Calculated properties

the aqueous cleavage of the B-N bond of B(OH)2-NHSiH3 (a cluster model of SiBN) by water, 3 further explicit waters, in pure water, associative path | LC-ωPBE-D3(BJ)/SMD//B3LYP-D4 (remark: this method missed its lab check; the change with temperature is unreliable) | lg(k/s⁻¹) per bond from Eyring theory in pure H2O at 80 °C 0.0 | lg(k/s⁻¹) per bond from Eyring theory in pure H2O at 160 °C 0.6
aqueous cleavage of the Si-C bond of Si(OH)3-CH2NH2 (a cluster model of a low-k film, as made or after a plasma) by F⁻, extra explicit waters: 3, etchant: 1 M, mechanism: associative | r²SCAN-D4/SMD//B3LYP-D4 (remark: this method missed its lab check; the change with temperature is unreliable) | log10(k_Eyring/s⁻¹) per bond at 80 °C with 1 mol/L etchant -3.7
Si–N bond-breaking step in wet etching of silicon nitride by aqueous F⁻ (SiF-NH at one corner of a Si₄(NH)₆ cage cluster, H at the others), extra explicit waters: 3, etchant: 1 M, mechanism: associative | r²SCAN-D4/SMD//B3LYP-D4 (remark: this method missed its lab check; the change with temperature is unreliable; ωB97M-V's Si-N barriers are far below those from measured etch rates) | log10(k_Eyring/s⁻¹) per bond at 80 °C with 1 mol/L etchant 3.0
Si–O cleavage by H₃PO₄ at Si(OH)₂-O in the Si(OH)₂O(SiH₂O)₂ ring (strained-SiO₂ cluster model, aqueous), extra explicit waters: 3, etchant: 1 M, mechanism: associative | ωB97M-V/C-PCM//B3LYP-D4 (remark: this method missed its lab check; the change with temperature is unreliable) | log10(k_Eyring/s⁻¹) per bond at 80 °C with 1 mol/L etchant -1.1 | log10(k_Eyring/s⁻¹) per bond at 160 °C with 1 mol/L etchant -0.6
reaction in water of the HF₂⁻ anion with the silicon nitride model compound Si(NHSiH₃)₂F-NHSiH₃ to break the Si–N bond, extra explicit waters: 3, etchant: 1 M, mechanism: associative | DLPNO-CCSD(T)/CBS//B3LYP-D4 plus ωB97M-V/SMD solvation (remark: this method missed its lab check; the change with temperature is unreliable; ωB97M-V's Si-N barriers are far below those from measured etch rates) | log10(k_Eyring/s⁻¹) per bond at 80 °C with 1 mol/L etchant 4.9
aqueous cleavage of the Si-O bond of Si(OH)2-O in the ring Si(OH)2O(SiH2O)3 (a cluster model of SiO2) by H3PO4, extra explicit waters: 3, etchant: 1 M, mechanism: associative | LC-ωPBE-D3(BJ)/SMD//B3LYP-D4 (remark: this method missed its lab check; the change with temperature is unreliable) | log10(k_Eyring/s⁻¹) per bond at 80 °C with 1 mol/L etchant 0.9 | log10(k_Eyring/s⁻¹) per bond at 160 °C with 1 mol/L etchant 0.9
the aqueous cleavage of the Si-O bond of Si(OH)-O at a corner of the prism Si6O9, on the edge between its two triangles, whose other corners bear H (a cluster model of SiO2) by water (helped by H3PO4), 3 further explicit waters, etchant at 1 mol/L, associative path | ωB97M-V/C-PCM//B3LYP-D4 (remark: this method missed its lab check; the change with temperature is unreliable) | log10(k_Eyring/s⁻¹) per bond at 80 °C with 1 mol/L etchant -5.1 | log10(k_Eyring/s⁻¹) per bond at 160 °C with 1 mol/L etchant -4.0
aqueous cleavage of the Si-O bond of Si(CH3)2(OSi(CH3)3)-OSi(CH3)3 by OH⁻, extra explicit waters: 3, etchant: 1 M, mechanism: associative | LC-ωPBE-D3(BJ)/SMD//B3LYP-D4 (remark: this method missed its lab check; the change with temperature is unreliable) | log10(k_Eyring/s⁻¹) per bond at 80 °C with 1 mol/L etchant -4.1
aqueous cleavage of the Ge-S bond of Ge(OH)3-SGeH3 (a cluster model of sulfur-passivated germanium) by F⁻, extra explicit waters: 3, etchant: 1 M, mechanism: associative | ωB97M-V/C-PCM//B3LYP-D4 (remark: this method missed its lab check; the change with temperature is unreliable) | log10(k_Eyring/s⁻¹) per bond at 80 °C with 1 mol/L etchant 7.2
Ge–Si bond oxidation in Ge(SiH₃)₂(OH)-SiH₃ (SiGe model cluster) by aqueous HO₂⁻, with 3 extra water molecules treated explicitly, 1 mol L⁻¹ etchant, oxidation via a multistep mechanism | LC-ωPBE-D3(BJ)/SMD//B3LYP-D4 (remark: this method missed its lab check; the change with temperature is unreliable; ωB97M-V's barriers for Ge and SiGe are far above those from measured etch rates) | log10(k_Eyring/s⁻¹) per bond at 80 °C with 1 mol/L etchant 0.0
hydrolytic Si–N scission by liquid H2O in a Si(NHSiH₃)₂(NH₂)-NH₂ cluster representing silicon nitride, 3 additional explicit water molecules, pure water, associative mechanism | DLPNO-CCSD(T)/CBS//B3LYP-D4 plus ωB97M-V/SMD solvation (remark: this method missed its lab check; the change with temperature is unreliable; ωB97M-V's Si-N barriers are far below those from measured etch rates) | lg(k/s⁻¹) per bond from Eyring theory in pure H2O at 80 °C -2.1 | lg(k/s⁻¹) per bond from Eyring theory in pure H2O at 160 °C -0.9
reaction in water of the OH⁻ anion with the silicon nitride model compound Si(NHSiH₃)₂F-NHSiH₃ to break the Si–N bond, extra explicit waters: 3, etchant: 1 M, mechanism: associative | LC-ωPBE-D3(BJ)/SMD//B3LYP-D4 (remark: this method missed its lab check; the change with temperature is unreliable; ωB97M-V's Si-N barriers are far below those from measured etch rates) | log10(k_Eyring/s⁻¹) per bond at 80 °C with 1 mol/L etchant 2.4
aqueous oxidation of the Ge-Ge bond of Ge(GeH3)(SiH3)(OH)-GeH3 (a cluster model of SiGe) by peracetic acid, extra explicit H2O: 3, etchant: 1 mol/L, mechanism: one-step oxidation | r²SCAN-D4/SMD//B3LYP-D4 (remark: this method missed its lab check; the change with temperature is unreliable; B3LYP-D4 and ωB97M-V disagree, so the saddle may be misplaced; ωB97M-V's barriers for Ge and SiGe are far above those from measured etch rates) | log10(k_Eyring/s⁻¹) per bond at 80 °C with 1 mol/L etchant 0.3
aqueous cleavage of the Si-Si bond of SiH-Si under the dimer of a nine-atom cage cut from Si(100) and capped with H (a cluster model of silicon) by HF, 3 extra explicit H2O, [etchant] = 1 M, direct route, no adduct | r²SCAN-D4/SMD//B3LYP-D4 (remark: this method missed its lab check; the change with temperature is unreliable; rough, as its top isn't a saddle) | log10(k_Eyring/s⁻¹) per bond at 80 °C with 1 mol/L etchant -5.6
hydrolysis of the Si–N linkage of the Si(OH)₂-NH moiety in a ring-shaped silicon nitride model cluster, Si(OH)₂NH(SiH₂NH), in water with H₃O⁺ acting as the acid, extra explicit waters: 3, etchant: 1 M, mechanism: associative | LC-ωPBE-D3(BJ)/SMD//B3LYP-D4 (remark: this method missed its lab check; the change with temperature is unreliable; ωB97M-V's Si-N barriers are far below those from measured etch rates) | log10(k_Eyring/s⁻¹) per bond at 80 °C with 1 mol/L etchant 10.1 | log10(k_Eyring/s⁻¹) per bond at 160 °C with 1 mol/L etchant 9.1
hydrolysis of the Ga–N bond in the GaN cluster model Ga(OH)₂(H₂O)-NHGa(OH)₂(H₂O) by H2O in aqueous solution, hydrolytic cleavage in neat water with 3 additional explicit waters | ωB97M-V/C-PCM//B3LYP-D4 (remark: this method missed its lab check; the change with temperature is unreliable; the metal has fewer neighbors than in many solids, so may react far more easily than its film; the metal may hold too few waters; ωB97M-V's barriers on metals are below measured ones; forms with a further bridge, which can be much lower, were left out) | lg(k/s⁻¹) per bond from Eyring theory in pure H2O at 80 °C 5.4 | lg(k/s⁻¹) per bond from Eyring theory in pure H2O at 160 °C 5.1
the aqueous cleavage of the Si-Si bond of Si(OH)3-SiH3 (a cluster model of silicon) by HF with HCl, 3 further explicit waters, etchant at 1 mol/L, its parts already together, associative path | r²SCAN-D4/SMD//B3LYP-D4 (remark: this method missed its lab check; the change with temperature is unreliable) | log10 of the Eyring rate constant per bond (s⁻¹) at 80 °C and 1 M preassociated etchant -2.4
Si(OH)₃-NHSi(OH)₃ + H₃O⁺ acid hydrolysis reaction in water (Si–N cleavage, silicon nitride cluster model), extra explicit waters: 3, etchant: 1 M, mechanism: associative | LC-ωPBE-D3(BJ)/SMD//B3LYP-D4 (remark: this method missed its lab check; the change with temperature is unreliable; ωB97M-V's Si-N barriers are far below those from measured etch rates) | log10(k_Eyring/s⁻¹) per bond at 80 °C with 1 mol/L etchant 4.7 | log10(k_Eyring/s⁻¹) per bond at 160 °C with 1 mol/L etchant 4.3
H₂SO₄-facilitated splitting of the Si–N linkage of Si(NH₂)₃-NH₂ (a molecular model of silicon nitride) by water in aqueous media, 3 extra explicit H2O, [preassociated etchant] = 1 M, associative mechanism | ωB97M-V/C-PCM//B3LYP-D4 (remark: this method missed its lab check; the change with temperature is unreliable; ωB97M-V's Si-N barriers are far below those from measured etch rates) | log10 of the Eyring rate constant per bond (s⁻¹) at 80 °C and 1 M preassociated etchant 6.8 | log10 of the Eyring rate constant per bond (s⁻¹) at 160 °C and 1 M preassociated etchant 8.1
the aqueous cleavage of the Sn-O bond of Sn(OH)3-OSn(OH)3 (a cluster model of SnO2) by water (helped by NH3), 3 further explicit waters, etchant at 1 mol/L, hydrolysis | r²SCAN-D4/SMD//B3LYP-D4 (remark: this method missed its lab check; the change with temperature is unreliable; the metal has fewer neighbors than in many solids, so may react far more easily than its film; the metal may hold too few waters; ωB97M-V's barriers on metals are below measured ones; forms with a further bridge, which can be much lower, were left out) | log10(k_Eyring/s⁻¹) per bond at 80 °C with 1 mol/L etchant 7.6
cleavage of the Si–N bond of the silicon nitride cluster model Si(NH₂)₃-NHSiH₃ by HF in aqueous solution, extra explicit waters: 3, etchant: 1 M, mechanism: associative | r²SCAN-D4/SMD//B3LYP-D4 (remark: this method missed its lab check; the change with temperature is unreliable; probably overstates the barrier, as another protonated group would leave first; ωB97M-V's Si-N barriers are far below those from measured etch rates) | log10(k_Eyring/s⁻¹) per bond at 80 °C with 1 mol/L etchant 5.0
the aqueous cleavage of the Si-N bond of Si(NH2)3-NHSi(OH)3 (a cluster model of silicon nitride) by H3PO4, 3 further explicit waters, etchant at 1 mol/L, associative path | ωB97M-V/C-PCM//B3LYP-D4 (remark: this method missed its lab check; the change with temperature is unreliable; probably overstates the barrier, as another protonated group would leave first; ωB97M-V's Si-N barriers are far below those from measured etch rates) | log10(k_Eyring/s⁻¹) per bond at 80 °C with 1 mol/L etchant 3.2 | log10(k_Eyring/s⁻¹) per bond at 160 °C with 1 mol/L etchant 4.7
aqueous cleavage of the Ga-O bond of Ga(OH)2(H2O)-OZn(OH)(H2O)2 (a cluster model of an oxide of In, Ga, Zn or Sn, such as IGZO or ITO) by F⁻, explicit solvation by 3 further H2O, 1 mol dm⁻³ etchant, mechanism in which the metal first coordinates the new ligand | PBE0-D3(BJ)/SMD//B3LYP-D4 (remark: this method missed its lab check; the change with temperature is unreliable; the metal has fewer neighbors than in many solids, so may react far more easily than its film; the metal may hold too few waters; ωB97M-V's barriers on metals are below measured ones; forms with a further bridge, which can be much lower, were left out) | log10(k_Eyring/s⁻¹) per bond at 80 °C with 1 mol/L etchant 6.9
aqueous cleavage of the Si-C bond of Si(OH)3-CH2Cl (a cluster model of a low-k film, as made or after a plasma) by OH⁻, extra explicit waters: 3, etchant: 1 M, mechanism: associative | PBE0-D3(BJ)/SMD//B3LYP-D4 (remark: this method missed its lab check; the change with temperature is unreliable) | log10(k_Eyring/s⁻¹) per bond at 80 °C with 1 mol/L etchant -2.1
oxidation by aqueous H₂O₂ of the Si–Si bond in silicon modeled as a Si(SiH₃)₂(OH)–SiH₃ cluster, with 2 extra water molecules treated explicitly, 1 mol L⁻¹ etchant, oxidation via a multistep mechanism | LC-ωPBE-D3(BJ)/SMD//B3LYP-D4 (remark: this method missed its lab check; the change with temperature is unreliable) | log10(k_Eyring/s⁻¹) per bond at 80 °C with 1 mol/L etchant -7.5
the aqueous cleavage of the Si-Si bond of SiH(GeH3)2-SiH3 (a cluster model of SiGe) by HF, 3 further explicit waters, etchant at 1 mol/L, direct path with no adduct | PBE0-D3(BJ)/SMD//B3LYP-D4 (remark: this method missed its lab check; the change with temperature is unreliable) | log10(k_Eyring/s⁻¹) per bond at 80 °C with 1 mol/L etchant -7.1
the aqueous oxidation of the Si-H bond of SiHF2-H by H2O2, 3 further explicit waters, etchant at 1 mol/L, multistep oxidation | ωB97M-V/C-PCM//B3LYP-D4 (remark: this method missed its lab check; the change with temperature is unreliable) | log10(k_Eyring/s⁻¹) per bond at 80 °C with 1 mol/L etchant -1.6
H₃PO₄-induced splitting of SiF₃-OSi(OSiH₃)₃ (SiO₂ model cluster) at its Si–O bond under aqueous conditions, extra explicit waters: 3, etchant: 1 M, mechanism: associative | r²SCAN-D4/SMD//B3LYP-D4 (remark: this method missed its lab check; the change with temperature is unreliable) | log10(k_Eyring/s⁻¹) per bond at 80 °C with 1 mol/L etchant 4.7 | log10(k_Eyring/s⁻¹) per bond at 160 °C with 1 mol/L etchant 4.1
the aqueous cleavage of the Ge-Si bond of GeH-Si at a corner of a ten-atom cage cut from silicon and capped with H, as on a (111) face, with Si elsewhere (a cluster model of SiGe) by OH⁻, 3 further explicit waters, etchant at 1 mol/L, direct path with no adduct | r²SCAN-D4/SMD//B3LYP-D4 (remark: this method missed its lab check; the change with temperature is unreliable; ωB97M-V's barriers for Ge and SiGe are far above those from measured etch rates) | log10(k_Eyring/s⁻¹) per bond at 80 °C with 1 mol/L etchant -7.4
aqueous cleavage of the Ti-N bond of Ti(OH)3-NHTi(OH)3 (a cluster model of the oxidised surface of a nitride of Ti) by acetic acid, explicit solvation by 3 further H2O, 1 mol dm⁻³ etchant, mechanism in which the metal first coordinates the new ligand | PBE0-D3(BJ)/SMD//B3LYP-D4 (remark: this method missed its lab check; the change with temperature is unreliable; a lower path may exist; the metal has fewer neighbors than in many solids, so may react far more easily than its film; the metal may hold too few waters; ωB97M-V's barriers on metals are below measured ones; forms with a further bridge, which can be much lower, were left out) | log10(k_Eyring/s⁻¹) per bond at 80 °C with 1 mol/L etchant 10.1
HF-induced splitting of B(OH)₂-OB(OH)₂ (B₂O₃ model cluster) at its B–O bond under aqueous conditions, extra explicit waters: 3, etchant: 1 M, mechanism: associative | DLPNO-CCSD(T)/CBS//B3LYP-D4 plus ωB97M-V/SMD solvation (remark: this method missed its lab check; the change with temperature is unreliable) | log10(k_Eyring/s⁻¹) per bond at 80 °C with 1 mol/L etchant 2.9
Ga–P bond scission in Ga(OH)₂(H₂O)-PH₂, a molecular model of GaP, via acidic hydrolysis with H₃O⁺ in water, 2 extra explicit H2O, [etchant] = 1 M, hydrolysis pathway | LC-ωPBE-D3(BJ)/SMD//B3LYP-D4 (remark: this method missed its lab check; the change with temperature is unreliable; the metal has fewer neighbors than in many solids, so may react far more easily than its film; the metal may hold too few waters; ωB97M-V's barriers on metals are below measured ones) | log10(k_Eyring/s⁻¹) per bond at 80 °C with 1 mol/L etchant 4.5 | log10(k_Eyring/s⁻¹) per bond at 160 °C with 1 mol/L etchant 6.0